Computed values

TiN(100) partially O-substituted on the N sublattice at 2.8 per nm², initially bare, recoil ejection of TiO from the surface, Ti at z_top − 0.22 Å (z_top = highest atom), TiO kicked as one unit along the outward normal with its shared ligands, bonded to the surface via 3 Ti-N, 1 Ti-O and 4 O-Ti, A = 0.71 nm², T = 0 K
functional: DFT-r2SCAN
average Bader charge on the bonded N neighbours prior to recoil: -1.76 e
average Bader charge on the bonded O neighbours prior to recoil: -1.42 e
average Bader charge on the bonded Ti neighbours prior to recoil: 1.74 e